Computed values

Na₂YScTe₄ (P2/m) by r2SCAN+rVV10 => electron effective mass 0.65 m_e
SrLaIn2 (P21/m) by r2SCAN => states at the Fermi level 0.49 per eV per atom
Sc₄Ru₂Zn (R3̄m) by r2SCAN => resistivity times mean free path along worst axis 17.2 ×10⁻¹⁶ Ω m²
ScGeTe (P4/nmm) by r2SCAN => mean Bader charge (Sc) 1.58 e, mean Bader charge (Ge) -0.58 e, mean Bader charge (Te) -1.00 e
La₂Ni₂Sn (C2/c) by r2SCAN => volume 22.2 Å³/atom
RbKAl2Si2 (P4mm) by HSE06 => theoretical band gap 0.00 eV
Ti₂IrPd (P4/mmm) by r2SCAN => electrons per atom (filled shells, Ti 3d) 2.8, band centre from the Fermi level (filled shells, Ti 3d) -2.24 eV, electrons per atom (filled shells, Ir 5d) 8.0, band centre from the Fermi level (filled shells, Ir 5d) -3.32 eV, electrons per atom (filled shells, Pd 4d) 9.1, band centre from the Fermi level (filled shells, Pd 4d) -4.13 eV
CsCdAlSb₂ (Cmme) by r2SCAN+rVV10 => field gradient Vzz (Al) -0.79 ×10²¹ V/m², field gradient's asymmetry (Al) 0.40, quadrupole coupling size (Al) 2.79 MHz, highest NQR line (Al) 0.813 MHz, field gradient Vzz (Sb) 11.3 ×10²¹ V/m², field gradient's asymmetry (Sb) 0.09
Nb₂Pd₃Se₈ (Pbam) by r2SCAN => formation energy -0.73 eV/atom
C₂H₁₃B₁₁KNO (C2/m) by r2SCAN+rVV10 => gap slope with pressure -77.2 meV/GPa, theoretical gap slope with log volume 1.13 eV, theoretical least direct gap slope with log volume 1.12 eV, hydrostatic bulk modulus 14.6 GPa
C26H10F2N4Se2 (P-1) by r2SCAN+rVV10 => gap slope with pressure -11.3 meV/GPa, theoretical gap slope with log volume 0.15 eV, theoretical least direct gap slope with log volume -0.10 eV, hydrostatic bulk modulus 13.4 GPa
BaCuCrTe₃ (Cmcm) by r2SCAN+rVV10 => electrons per atom (filled shells, Ba 5p) 6.0, band centre from the Fermi level (filled shells, Ba 5p) -13.72 eV, electrons per atom (filled shells, Cu 3d) 9.8, band centre from the Fermi level (filled shells, Cu 3d) -2.48 eV, electrons per atom (filled shells, Cr 3d) 4.8, band centre from the Fermi level (filled shells, Cr 3d) -2.27 eV